Calculated properties

Nb2YLaO8 (P2), ε_biax = +1.5% in the (100) plane, all other strains zero
functional: r²SCAN
mean nearest-neighbour (NN) spacing: 1.989 Å
minimum first-shell distance around Nb: 1.856 Å

NbRuBa2O6 (P4/mmm), +3% uniaxial deformation along [110], cell otherwise fixed
functional: r²SCAN
mean nearest-neighbour (NN) spacing: 2.179 Å
minimum first-shell distance around O: 1.954 Å
longest O bond length in the first coordination shell: 2.082 Å